First-principles data

## Sr3PdAs4 (space group Immm), +2.4% biaxial strain in the (001) plane
MACE-MPA-0 (machine-learned potential) results
E_strain: 6.723 meV/atom
average in-plane stress (tensile positive): 1.613 GPa

## InSbSeTe₂ (space group C2/m, monoclinic), +3% uniaxial strain along [010], other dimensions held
rVV10 results
E_strain: 5.478 meV/atom
uniaxial normal stress (compression negative): 1.787 GPa

## ordered Mg₀.₅Cd₀.₅S₀.₅Se₀.₅ (space group P3m1, trigonal), +2% biaxial strain in the (0001) plane
LDA results
E_strain: 5.596 meV/atom
average in-plane stress (tensile positive): 1.693 GPa

## AuPS2 (space group Pm), -1% biaxial strain in the (100) plane
r²SCAN+D3(BJ) results
E_strain: 1.790 meV/atom
average in-plane stress (tensile positive): -1.324 GPa

## ordered Cd₀.₈Hg₀.₂S₀.₂Se₀.₈ (space group R3m, rhombohedral), +0.8% biaxial strain in the (0001) plane
PET-MAD-S 1.6 (machine-learned potential) results
E_strain: 0.930 meV/atom
average in-plane stress (tensile positive): 0.656 GPa

## Ca4AsSeSCl (space group I-4m2), -0.5% uniaxial strain along [100]
r2SCAN results
E_strain: 0.221 meV/atom
uniaxial normal stress (compression negative): -0.567 GPa

## ZnGa2STe2Se (space group P1), +1.6% biaxial strain in the (100) plane
PBEsol results
E_strain: 2.839 meV/atom
average in-plane stress (tensile positive): 1.072 GPa

## Sn2O3 (space group C2/m), +2% biaxial strain in the (001) plane, other dimensions held
MACE-MPA-0+D3(BJ) (machine-learned potential) results
E_strain: 5.201 meV/atom
average in-plane stress (tensile positive): 2.597 GPa

## B₅N₃PAs (space group Imm2, orthorhombic), +0.75% shear strain between [001] and [100]
SG4 results
E_strain: 0.354 meV/atom
tangential stress: 1.844 GPa

## cesium peroxide (space group Cmce, orthorhombic), +2.25% uniaxial strain along [010]
r2SCAN results
E_strain: 1.245 meV/atom
uniaxial normal stress (compression negative): 0.669 GPa

## K2NiF4-type ZrBa₂O₄, +2% uniaxial strain along [100], other dimensions held
PET-MAD-S 1.6 (machine-learned potential) results
E_strain: 4.333 meV/atom
uniaxial normal stress (compression negative): 4.003 GPa

## intermetallic Hf₅Pt₃ (space group P4̄m2, tetragonal), +1% uniaxial strain along [001]
PET-MAD-S 1.6 (machine-learned potential) results
E_strain: 1.221 meV/atom
uniaxial normal stress (compression negative): 2.133 GPa

## AgAlO2 (space group P63/mmc), +1.5% uniaxial strain along [1-100]
PET-OMAD-S+D3(BJ) (machine-learned potential) results
E_strain: 2.036 meV/atom
uniaxial normal stress (compression negative): 4.047 GPa

## Al₂B₆N₅P₃ (space group P3m1, trigonal), -3% biaxial strain in the (0001) plane
PET-OMAD-S (machine-learned potential) results
E_strain: 24.52 meV/atom
average in-plane stress (tensile positive): -14.47 GPa

## tin(II) selenide (space group P3m1, trigonal), -1.2% biaxial strain in the (0001) plane
LDA results
remark: doubtful: it relaxed to a cell whose proportions differ from the given one's by over 8%
E_strain: 1.606 meV/atom
average in-plane stress (tensile positive): -0.766 GPa

## zinc-blende cadmium telluride (space group F4̄3m, cubic), +1% uniaxial strain along [111], other dimensions held
PET-MAD-S 1.6 (machine-learned potential) results
E_strain: 0.533 meV/atom
uniaxial normal stress (compression negative): 0.537 GPa

## K2NiF4-type C2S, +3% biaxial strain in the (100) plane
PBEsol results
E_strain: 18.01 meV/atom
average in-plane stress (tensile positive): 8.725 GPa

## TlInZnSiTe4 (space group I222), +1.5% uniaxial strain along [100], other dimensions held
SevenNet-l3i5 (machine-learned potential) results
E_strain: 1.238 meV/atom
uniaxial normal stress (compression negative): 0.819 GPa

## beryllium peroxide (space group Pa3̄, cubic), +2% biaxial strain in the (001) plane
PET-OMAD-S (machine-learned potential) results
E_strain: 5.162 meV/atom
average in-plane stress (tensile positive): 5.990 GPa

## beryllium selenide (space group P4/nmm, tetragonal), +1% uniaxial strain along [100], other dimensions held
rVV10 results
E_strain: 0.668 meV/atom
uniaxial normal stress (compression negative): 1.179 GPa

## ordered Mg₀.₅Zn₀.₅Te (space group P4̄m2, tetragonal), -1.5% biaxial strain in the (001) plane
PET-OMAD-S+D3(BJ) (machine-learned potential) results
E_strain: 1.967 meV/atom
average in-plane stress (tensile positive): -0.725 GPa

## W5Ag (space group Cmmm), -1% biaxial strain in the (001) plane
MACE-MPA-0 (machine-learned potential) results
E_strain: 4.361 meV/atom
average in-plane stress (tensile positive): -4.400 GPa

## 4H-silicon carbide, -1.5% biaxial strain in the (11-20) plane, other dimensions held
PET-OMAD-S (machine-learned potential) results
E_strain: 8.333 meV/atom
average in-plane stress (tensile positive): -8.845 GPa

## lead telluride (PbTe₂) (space group I4/mcm, tetragonal), +6.75% shear strain between [110] and [001]
GFN1-xTB (tight binding) results
E_strain: 22.73 meV/atom
tangential stress: 3.896 GPa

## GeSi3C4 (space group P-4m2), +3% uniaxial strain along [001], other dimensions held
r2SCAN results
E_strain: 11.61 meV/atom
uniaxial normal stress (compression negative): 11.49 GPa

## calcium lanthanum tantalum oxide (Ca₂LaTaO₆) (space group R3̄, rhombohedral), +1.6% biaxial strain in the (0001) plane, other dimensions held
MACE-MPA-0 (machine-learned potential) results
E_strain: 7.481 meV/atom
average in-plane stress (tensile positive): 4.826 GPa

## ordered Mg₀.₅Zn₀.₅O (space group Cmmm, orthorhombic), +1.5% biaxial strain in the (001) plane, other dimensions held
MS1 results
E_strain: 4.315 meV/atom
average in-plane stress (tensile positive): 3.540 GPa

## zinc-blende magnesium selenide, +3% biaxial strain in the (110) plane
PET-OMAD-S (machine-learned potential) results
E_strain: 9.697 meV/atom
average in-plane stress (tensile positive): 2.062 GPa

## ordered AlP₀.₅As₀.₅ (space group P3m1, trigonal), +1.2% biaxial strain in the (0001) plane
PBEsol results
E_strain: 3.269 meV/atom
average in-plane stress (tensile positive): 2.012 GPa

## rhombohedral lanthanum aluminum oxide (space group R3̄c, rhombohedral), -3% biaxial strain in the (0001) plane
PBEsol+D3(BJ) results
E_strain: 29.37 meV/atom
average in-plane stress (tensile positive): -15.50 GPa

## ordered Cd₀.₂₅Zn₀.₇₅Se (space group R3m, rhombohedral), -2.4% biaxial strain in the (11-20) plane
PET-OMAD-S (machine-learned potential) results
E_strain: 9.026 meV/atom
average in-plane stress (tensile positive): -2.537 GPa

## aluminum nitride (space group F4̄3m, cubic), -1.5% biaxial strain in the (001) plane
PET-OMat-S (machine-learned potential) results
E_strain: 4.450 meV/atom
average in-plane stress (tensile positive): -4.597 GPa